compound, space group, method, result
Zr3Ni3PdAs4, Pm, r2SCAN, C46 1.8 GPa
ZrMo2O8, C2/m, r2SCAN+rVV10, C11 66.0 GPa; C12 37.7 GPa; C13 6.8 GPa; C22 150 GPa; C23 20.9 GPa; C33 26.3 GPa
C₁₄H₆Dy₂K₂O₁₈, P1̄, r2SCAN+rVV10, C44 18.8 GPa; C55 14.7 GPa; C66 15.1 GPa; C14 2.3 GPa; C15 5.7 GPa; C16 4.6 GPa
Fe-Co-Ni-Ir compound FeCoNiIr, Pmmm, r2SCAN, C11 283 GPa; C12 192 GPa; C13 207 GPa; C22 267 GPa; C23 168 GPa; C33 298 GPa